First-principles data

DFT (PBEsol) predicts that Na1 Sb1 Te2(11-20) in P3m1 (film 10.4 angstroms in thickness) has a slab thickness between the outermost nuclei of 8.120 Å.
DFT (PBEsol) gives the (010) surface of hafnium titanate (HfTiO4) in Pc (film 10.5 angstroms in thickness) a slab thickness between the outermost nuclei of 9.554 Å.
r2SCAN meta-GGA gives cotunnite-type calcium hydride(010) (film 3.5 angstroms in thickness) a slab thickness between the outermost nuclei of 2.345 Å and a smallest interatomic separation of 2.225 Å.
DFT (PBEsol) predicts that epsilon-titanium hydride(101) in I4/mmm (film 10.1 angstroms in thickness) has a slab thickness between the outermost nuclei of 9.194 Å and a smallest interatomic separation of 1.860 Å.
DFT (PBEsol) gives Hf2CH(10-10) in R-3m (film 3.8 angstroms in thickness) a slab thickness between the outermost nuclei of 3.602 Å and a smallest interatomic separation of 1.925 Å.
r2SCAN meta-GGA predicts that hexagonal H4NF(10-10) (film 7.5 angstroms in thickness) has a slab thickness between the outermost nuclei of 6.927 Å and a smallest interatomic separation of 1.013 Å.
DFT (PBEsol) gives the (100) surface of CaNiGeH in P4/nmm (5.9 Å film) a slab thickness between the outermost nuclei of 4.166 Å and a smallest interatomic separation of 2.220 Å.
DFT (PBE) gives Au1 S2 Y1(11-20) in P3m1 (film 6.6 angstroms in thickness) a slab thickness between the outermost nuclei of 4.993 Å.
r2SCAN meta-GGA predicts that the (110) surface of lithium nitride hydride (Li4NH) in I41/a (film 5.1 angstroms in thickness) has a slab thickness between the outermost nuclei of 4.241 Å and a smallest interatomic separation of 1.852 Å.
DFT (PBEsol) predicts that alpha-cesium bifluoride(100) in I4/mcm (film 12.2 angstroms in thickness) has a slab thickness between the outermost nuclei of 10.57 Å and a smallest interatomic separation of 1.095 Å.
r2SCAN meta-GGA predicts that Ca1 Ga1 Ge1 H1(11-20) in P3m1 (film 6.2 angstroms in thickness) has a slab thickness between the outermost nuclei of 5.920 Å and a smallest interatomic separation of 1.639 Å.
DFT (PBEsol) predicts that the (010) surface of diaspore (HAlO2) in Pnma (film 4.3 angstroms in thickness) has a slab thickness between the outermost nuclei of 5.035 Å and a smallest interatomic separation of 0.994 Å.
DFT (PBEsol) predicts that the (100) surface of HfO2 in P42/nmc (5.3 Å film) has a slab thickness between the outermost nuclei of 3.663 Å.
DFT (PBE) predicts that the (11-20) surface of Cs2HF in R-3m (4.4 Å film) has a slab thickness between the outermost nuclei of 2.123 Å and a smallest interatomic separation of 2.752 Å.
DFT (PBEsol) predicts that the (100) surface of zirconia (ZrO2) in Pca21 (film 7.9 angstroms in thickness) has a slab thickness between the outermost nuclei of 7.169 Å.
r2SCAN meta-GGA gives the (0001) surface of Li3Ga2 in R-3m (18.4 Å film) a slab thickness between the outermost nuclei of 17.04 Å.